{"formula": "FrRuF6", "sg": "R-3m", "case": "(11-20) surface, 12.2 Å film", "xc": "HSE06", "mean distance to the nearest neighbour [Å]": 2.022, "distance between the film's outermost nuclei [Å]": 10.76, "shortest distance between two atoms [Å]": 1.841}
{"formula": "InAl3PAs3", "sg": "R3m", "case": "(11-20) surface, 8.1 Å film", "xc": "HSE06", "mean distance to the nearest neighbour [Å]": 2.421, "distance between the film's outermost nuclei [Å]": 6.739, "shortest distance between two atoms [Å]": 2.325}
{"formula": "(11-20) SbSc2Te surface", "sg": "R3m", "case": "film 8.1 angstroms in thickness", "xc": "r2SCAN", "mean distance to the nearest neighbour [Å]": 2.811, "distance between the film's outermost nuclei [Å]": 6.668, "shortest distance between two atoms [Å]": 2.720}
{"formula": "intermetallic Ti3W2Zn", "case": "thin (110)-oriented layer, thickness of about 9 Å, with substitution of the outermost Ti by V", "xc": "PBEsol", "mean distance to the nearest neighbour [Å]": 2.549, "height between the outermost atoms [Å]": 6.789, "distance from a replaced site to the nearest atom of the rest of the film [Å]": 2.406}
{"formula": "BaRuV2O8 (barium ruthenium vanadium oxide)", "sg": "P-3m1", "case": "(10-10) surface, film 14.3 angstroms in thickness", "xc": "r2SCAN", "mean distance to the nearest neighbour [Å]": 1.786, "distance between the film's outermost nuclei [Å]": 12.49, "shortest distance between two atoms [Å]": 1.628}
{"formula": "(001) AuCuS3Se surface", "sg": "P21/m", "case": "film 7.6 angstroms in thickness", "xc": "HSE06", "mean distance to the nearest neighbour [Å]": 2.201, "distance between the film's outermost nuclei [Å]": 5.622, "shortest distance between two atoms [Å]": 2.058}
{"formula": "(11-20) IMgO6Tl surface", "sg": "P312", "case": "film 10.4 angstroms in thickness", "xc": "r2SCAN", "mean distance to the nearest neighbour [Å]": 1.901, "distance between the film's outermost nuclei [Å]": 10.53, "shortest distance between two atoms [Å]": 1.781}
{"formula": "CrIr3", "sg": "Pm-3m", "case": "(111) surface, 8.7 Å film", "xc": "PBEsol", "mean distance to the nearest neighbour [Å]": 2.559, "distance between the film's outermost nuclei [Å]": 6.432, "shortest distance between two atoms [Å]": 2.521}